DFT results

r2SCAN+rVV10+SOC run on TiW₂Mo₄Al intermetallic (space group R3̄m), neutral Ti vacancy, 32-atom cell finished: density of states within about 0.4 eV of the Fermi level = 0.805 states/eV per atom